Simulation summary

## F6Mg2Sr (P-31m)
GW (G0W0@HSE06) results
computed bandgap: 11.93 eV

## CoGe2IrSi2 (R-3m)
rev-vdW-DF2 results
computed bandgap: 0.00 eV